(1-ethyl-1,4-cyclohexadiene)(ethylbenzene)ruthenium adsorbed on a full inhibitor layer of bis(dimethylamino)dimethylsilane (bound by SiMe2(NMe2)2 → SiC6H17N2* + ½ H2; 1.9 per nm²) on Ru(0001) (clean surface) (cell footprint 1.57 nm²) was studied in r2SCAN+rVV10, where its shortest distance from the molecule's H to an inhibitor's H equals 2.11 Å, its height of the precursor's Ru above the undisturbed layer's top heavy atom equals 2.7 Å and its net Bader charge of the adsorbed molecule equals -0.01 e.
Within r2SCAN+rVV10, bis(cyclopentadienyl)ruthenium adsorbed on a full inhibitor layer of ethanol (bound by EtOH → C2H5O* + ½ H2; 6.7 per nm²), less one molecule per cell, on bare TiN(100) slab (cell footprint 1.78 nm²) (remark: its electronic state is in doubt) is found to have a shortest distance from the molecule's H to an inhibitor's H of 2.19 Å, a height of the precursor's Ru above the undisturbed layer's top heavy atom of 2.3 Å and a net Bader charge of the adsorbed molecule of 0.02 e.